Calculated properties

HSE predicts that hexagonal Hf4CuGeN2 (P-6m2) (remark: doubtful: it includes the strain energy of another functional's geometry) has a heat of formation of -1.00 eV per atom. HSE gives hexagonal La3ZnAl3Si2 (P-62m) an average DOS within approximately ±0.2 eV of the Fermi level of 0.286 states/eV per atom.